Computed values

When the tetragonal NNbO2Ra (201) surface (space group P4/mmm) is calculated with r2SCAN+rVV10, the E_surf is 0.96 J m⁻².
When the (10-1) surface of Ti6C5 (space group C2/m) is calculated with r2SCAN meta-GGA, the E_surf is 2.02 J m⁻².
When the rhombohedral In2NSc2 (0001) surface (space group R-3m) is calculated with r2SCAN meta-GGA, the E_surf is 0.72 J m⁻².
We ran r2SCAN meta-GGA on the orthorhombic Ga2HfPd (211) surface (space group Pnma) and found that its E_surf is 1.49 J m⁻².
When the wollastonite-type calcium metagermanate (10-1) surface is calculated with r2SCAN meta-GGA, the E_surf is 0.76 J m⁻².
We ran GGA-PBEsol on the (103) surface of Ti5Si2Sb (space group I4/mcm) and found that its E_surf is 2.10 J m⁻².
When the triclinic InLa8O24Sc7 (1-10) surface (space group P-1) is calculated with r2SCAN meta-GGA, the E_surf is 1.25 J m⁻².
We ran r2SCAN meta-GGA on the orthorhombic CoSi2Y (151) surface (space group Cmcm) (no spin) and found that its E_surf is 1.70 J m⁻².
We ran r2SCAN meta-GGA on the (110) surface of Ra2CuScO4 (space group P4/mmm) (remark: may be polar) and found that its E_surf is 1.80 J m⁻².
We ran r2SCAN+rVV10 on the triclinic AsF40Sb7 (1-10) surface (space group P-1) and found that its E_surf is 0.15 J m⁻².
We ran r2SCAN+rVV10 on the tetragonal AgCu2GeTe4 (312) surface (space group I-42m) (remark: perhaps lowered by a distortion) and found that its E_surf is 0.58 J m⁻².
When the (111) surface of Gd2Ru2O7 (space group Fd-3m) is calculated with r2SCAN meta-GGA (remark: may be polar), the E_surf is 1.24 J m⁻².
When the orthorhombic Rh4ScSi2 (211) surface (space group Pnma) is calculated with r2SCAN meta-GGA, the E_surf is 2.13 J m⁻².
When the (010) surface of K2InBi (space group Pbcm) is calculated with r2SCAN+rVV10, the E_surf is 0.39 J m⁻².
We ran GGA-PBEsol on the monoclinic CoGe4Ni3 (10-2) surface (space group Pm) (no spin) and found that its E_surf is 1.77 J m⁻².
When the (211) surface of Nd3Se4 (space group I-43d) is calculated with r2SCAN+rVV10, the E_surf is 0.78 J m⁻².
When the (110) surface of CaCu9Sn4 (space group I4/mcm) is calculated with r2SCAN meta-GGA, the E_surf is 1.08 J m⁻².
When the (100) surface of orthorhombic MgSiN2 (space group Pna21) is calculated with r2SCAN+rVV10, the E_surf is 2.28 J m⁻².
When the orthorhombic Hf3N2O3 (100) surface (space group Cmcm) is calculated with r2SCAN meta-GGA, the E_surf is 1.34 J m⁻².
When the (118) surface of MgHg4O5 (space group I-4m2) is calculated with r2SCAN+rVV10, the E_surf is 0.65 J m⁻².
We ran r2SCAN meta-GGA on the (310) surface of ZnSc2O4 (space group Fd-3m) and found that its E_surf is 1.48 J m⁻².
When the rhombohedral GaPtSr2 (0001) surface (space group R3m) is calculated with r2SCAN+rVV10, the E_surf is 0.32 J m⁻².
We ran r2SCAN meta-GGA on the rhombohedral AlO3Sb (10-11) surface (space group R3m) (remark: may be polar) and found that its E_surf is 1.21 J m⁻².
When the orthorhombic Cu2GeSTe2 (001) surface (space group Cmc2_1) is calculated with r2SCAN+rVV10, the E_surf is 0.39 J m⁻².
When the monoclinic C12Cd11GaN24 (33-1) surface (space group C2/m) is calculated with r2SCAN meta-GGA, the E_surf is 0.32 J m⁻².
We ran r2SCAN meta-GGA on the orthorhombic Fe3Ir13 (110) surface (space group Amm2) and found that its E_surf is 2.83 J m⁻².
We ran r2SCAN meta-GGA on the monoclinic Ge2LaPt2 (101) surface (space group P2_1/c) and found that its E_surf is 1.22 J m⁻².
When the monoclinic BiGa7Gd24O48 (111) surface (space group Cm) is calculated with r2SCAN meta-GGA, the E_surf is 1.14 J m⁻².
We ran r2SCAN meta-GGA on the cubic Co7PtSi16 (111) surface (space group Fm-3m) (no spin) and found that its E_surf is 1.54 J m⁻².
When the (311) surface of YHf3Ir2 (space group Fd-3m) is calculated with r2SCAN meta-GGA, the E_surf is 1.69 J m⁻².
When the orthorhombic Ag2GeHgS2Te2 (111) surface (space group Fmm2) is calculated with r2SCAN+rVV10 (remark: perhaps lowered by a distortion), the E_surf is 0.42 J m⁻².
When the (221) surface of Ti2Be2Ga (space group P4/mbm) is calculated with r2SCAN meta-GGA, the E_surf is 2.44 J m⁻².